Simulation summary

Formula & Symmetry & Case & Functional & Result & observed \\
\hline
B2 Pt3 Tl1 & No. 191 & - & PBEsol & net moment 0.00 μB per atom & - \\
Ba2 Ge1 O12 Sr2 Ti3 & No. 166 & - & r2SCAN & bulk modulus 158 GPa & - \\
CoSb2O6 & P-31m & - & PBEsol, harmonic & top of the phonon spectrum by PBEsol 637 cm⁻¹; most imaginary phonon (negative, or 0 if there is none) by PBEsol 0 cm⁻¹; lowest optical phonon at Γ (negative if imaginary) by PBEsol 104 cm⁻¹ & - \\
Fe3 N1 & No. 20 & - & r2SCAN & density 7.20 g/cm³; energy above competing phases 72 meV/atom; cohesive energy 4.71 eV/atom; states at Fermi level 0.44 per eV per atom & Fe3 N1 (P6322): density = 7.353 g/cm³ (X-ray density) \\
Ac1 Sn4 & No. 65 & - & r2SCAN & width of the hyperbolic range of photon energy 0.00 eV; chroma C* 2; lightness L* 89; redness a* 0.00; yellowness b* 1; least plasma energy over polarisations 4.01 eV & - \\
Au2 Ba1 K1 Sb2 & No. 164 & - & r2SCAN & resistivity at 300 K of a square wire 8 nm wide in r2SCAN 29.6 μΩ cm & - \\
Li2SeO4·H2O & No. 1 & - & r2SCAN & bulk modulus 35 GPa & - \\
frohbergite (FeTe2) & - & - & r²SCAN+rVV10 & theoretical band gap 0.41 eV & band gap = 0.92 eV (thermal gap) \\
Cu2ZnI6 & P2 & - & r²SCAN+rVV10 & volume 39.5 Å³ per atom & - \\
Cs1 P1 S3 Se1 Sr1 & No. 62 & - & r²SCAN+rVV10 & shear modulus 11.9 GPa; Young's modulus 30.9 GPa & - \\
Ge1 Na1 Nb1 O5 & No. 9 & - & G₀W₀@r²SCAN & least direct gap by G0W0 from r2SCAN 5.42 eV; excess of the least direct gap over the band gap by G0W0 from r2SCAN 0.00 eV & - \\
Na2LiRhSn4 & P4/mmm & - & r²SCAN+rVV10 & volume 21.2 Å³ per atom & - \\
Cu4 Rb1 S2 Se1 & No. 63 & - & r²SCAN+rVV10 & volume 19.9 Å³ per atom & - \\
Na7Lu3Ti2O12 & P2 & - & HSE06 & volume 12.2 Å³ per atom & - \\
B2 Cd1 O6 Si1 & No. 148 & - & r2SCAN & electronic permittivity 3.26; lowest optical vibration at Γ 152 cm⁻¹; highest vibration at Γ, with the longitudinal shift 1434 cm⁻¹ & - \\
ZnIn2Te4 & I-4 & - & r2SCAN & volume 34.4 Å³ per atom & - \\
Ge1 Zr1 & No. 63 & - & a learned potential, quasi-harmonic to first order, on a structure that the potential relaxed and DFT didn't & mean linear thermal expansion at 300 K by a learned potential 8.1 10⁻⁶/K; mean linear thermal expansion from 300 to 1000 K by a learned potential 8.5 10⁻⁶/K; mean Grüneisen parameter at 300 K by a learned potential 1.48; thermal pressure coefficient at 300 K by a learned potential 2.94 MPa/K; thermal expansion along a at 300 K by a learned potential 5.6 10⁻⁶/K; thermal expansion along b at 300 K by a learned potential 8.2 10⁻⁶/K & - \\
phenacite-type Ge3N4 & - & - & PBEsol & electron mass in the lightest direction 0.23 mₑ; electron mass in the heaviest direction 0.28 mₑ; density-of-states mass of the electrons 0.25 mₑ; electrons' distance to the next band at their edge 1.31 eV; electrons' least distance to the next band, among the states near their edge 1.21 eV; hole mass in the lightest direction 1.33 mₑ & - \\
N1 Ti1 & No. 194 & - & r2SCAN & energy of formation -1.91 eV per atom & N1 Ti1 (NaCl type, Fm-3m): formation enthalpy = -336 kJ/mol (298 K) \\
H4 Ni4 Sc1 & No. 87 & - & PBEsol, Reuss's bound at 300 K & Reuss bulk modulus at 300 K by PBEsol 156 GPa & - \\
La1 O6 Ra2 Ta1 & No. 12 & temperature: 300 & r2SCAN & lattice thermal conductivity in its best direction at 300 K by the Boltzmann equation in r2SCAN 1.15 W/(m K); lattice thermal conductivity in its worst direction at 300 K by the Boltzmann equation in r2SCAN 1.10 W/(m K); ratio of the best direction's lattice thermal conductivity to the worst's at 300 K by the Boltzmann equation in r2SCAN 1.04; mean lattice thermal conductivity with one isotope of each element at 300 K by the Boltzmann equation in r2SCAN 1.13 W/(m K); mean width of the phonons, as a share of their frequency, at 300 K by the Boltzmann equation in r2SCAN 7.6 %; share of the lattice thermal conductivity that is tunnelling between modes at 300 K by the Boltzmann equation in r2SCAN 34 % & - \\
Al1 Cu3 O2 & No. 164 & - & r²SCAN, from the optical spectrum & plasma energy of the free electrons 4.32 eV & - \\
Bi2 Rb1 S4 Tl1 & No. 166 & - & r2SCAN & volume 28.1 Å³ per atom & - \\
Co2 Ge2 Y1 & No. 139 & - & r2SCAN & density 7.40 g/cm³; energy above competing phases -67 meV/atom; cohesive energy 4.82 eV/atom; states at Fermi level 0.48 per eV per atom & - \\